amorphous form of InGaZnO4, In atom (with a share of the trapped electrons; neighbours O at 2.07, 2.19, 2.33 and 2.43 Å; nearest metal In at 2.92 Å; 2.65 Å from the defect) at interstitial H (charge -1; as a hydroxyl; nearest metals Zn at 2.4 Å, Ga at 2.6 Å, In at 2.6 Å, In at 2.9 Å and Zn at 3.2 Å) / r2SCAN (remark: such values missed their lab check, which had only other elements; a learned potential made the glass; it may ionize in a larger cell; metals trap two of the electrons, and in HSE06 such forms are almost never as stable as charge +1; includes a lasting rearrangement of the glass) / C_Q(¹¹⁵In) -346 MHz / EFG asymmetry parameter η 0.26